| compound | case | method | remark | result |
|---|---|---|---|---|
| OH-terminated α-cristobalite SiO2(101), 4.9 single SiOH/nm² | reaction O-H* + Ni(dmap)2 → O-Ni(dmap)* + Hdmap (first ligand exchange; dmap = 1-dimethylamino-2-propoxo), 1.63 nm² slab cell | RPBE//r2SCAN+rVV10 | not checked against measurements | adsorption energy before reaction (negative if bound) -0.23 eV; reaction energy after desorption of the gaseous product, relative to the separated reactants 0.28 eV; reaction energy at the most stable site found, from separated reactants to separated products 0.38 eV; energy of the adsorbed products relative to the separated reactants, before desorption 0.52 eV; energy of desorption of the gaseous product -0.24 eV |
| clean InAs(001) β2(2×4) | reaction PH3(g) → PH2* + H* (dissociative adsorption) at the two atoms of one dimer (bare As and bare As), top dimer, 2.96 nm² surface cell | r2SCAN+rVV10 | not checked against measurements | adsorption energy before reaction (negative if bound) -0.65 eV; reaction energy relative to the separated reactants 0.08 eV |
| amorphous Si3N4 with 4.3 NH2 and 4.3 NH per nm² | etch step (*N)3Si(NH2) + HCl(g) → (*N)2SiCl(NH2) + *NH (HCl breaking the Si-N back bond), Si site, starting Si-N bonds (Å): 1.73, 1.73, 1.79, 1.79, cell 1.16 nm² | ωB97M-V//r2SCAN+rVV10 | not checked against measurements; a proton is already shared or passed in the adsorbed state; one patch of a glass that a learned potential made; one site of one small amorphous model; the surface is metastable, as it has a lower form | adsorption energy before reaction (negative if bound) -1.26 eV |
| H-terminated Si(110) (one H per surface Si atom) | etch step (*Si)(*SiH)2Si• + SF4(g) → (*Si)(*SiH)2SiF + SF3(g) (the dangling bond taking F from SF4), periodic slab with a lateral area of 1.25 nm² | HSE06-D3(BJ)//r2SCAN+rVV10 with a ωB97M-V cluster correction | not checked against measurements | reactant adsorption energy (negative if bound) -0.19 eV |
| Ge(111) with one H on each top Ge atom | etch step (*Ge)3Ge(NH2) + HCl(g) → (*Ge)2GeCl(NH2) + *GeH (HCl breaking the Ge-Ge back bond), lateral cell area of 1.25 nm² | RPBE//r2SCAN+rVV10 | not checked against measurements; a proton is already shared or passed in the adsorbed state | adsorption energy before reaction (negative if bound) -0.23 eV |
| hydroxylated monoclinic HfO2(-111) with 2.3 singly coordinated (terminal) OH, 2.3 bridging OH and 2.3 H2O per nm² | reaction O-H* + Ta(NMe2)5 → O-Ta(NMe2)4* + HNMe2 (first ligand exchange), 1.31 nm² slab cell | HSE06-D3(BJ)//r2SCAN+rVV10 | not checked against measurements | adsorption energy before reaction (negative if bound) -1.14 eV; reaction energy after desorption of the gaseous product, relative to the separated reactants -0.84 eV; reaction energy at the most stable site found, from separated reactants to separated products -1.68 eV; energy of the adsorbed products relative to the separated reactants, before desorption -1.43 eV; energy of desorption of the gaseous product 0.58 eV |
| fluorinated α-Al2O3(0001), θ(F) = 15.3 nm⁻² | ligand transfer F* + Ga(NMe2)3 → NMe2* + GaF(NMe2)2, which hands NMe2 to a top Al atom (originally bonded to 3 O and 3 F), lateral cell area of 1.37 nm² | rev-vdW-DF2//r2SCAN+rVV10 | not checked against measurements | adsorption energy before reaction (negative if bound) -0.54 eV; ΔE (separated reactants → separated products, most stable surface structure found) 1.28 eV |
| OH-functionalized amorphous InGaZnO4 (6.9 groups/nm²) | reaction O-H* + InCp → O-In* + CpH (first ligand exchange), periodic cell with a 1.16 nm² cross section | r2SCAN+rVV10 | not checked against measurements; a ligand has slipped in that state; one patch of a glass that a learned potential made | reactant adsorption energy (negative if bound) -1.06 eV |